Simulation summary

LaHoH₂I₄ (P-6m2) by r2SCAN+rVV10 -> m_h (∥ ab) 1.5 m_e, hole effective mass along [001] 35 m_e
Cs2CaMnBr6 (P-3m1) by r2SCAN+U+rVV10 -> m_h (∥ ab) 1.4 m_e, hole effective mass along [001] 39 m_e
RbMnNpO₆ (P312) by r2SCAN -> m_h (∥ ab) 5.1 m_e, hole effective mass along [001] 50 m_e
Ca₃B₂N₄ (Pnnm) by r2SCAN -> hole effective mass along the a axis 0.95 m_e, hole mass along the b-axis 1.1 m_e, hole effective mass along [001] 1.5 m_e